Calculations on Pr₈Ni₄O₁₇ (praseodymium nickel oxide) [C2] (element: O) with r2SCAN+U, harmonic yield a one-dimensional root-mean-square displacement of oxygen at 298 K from r2SCAN+U of 0.092 Å.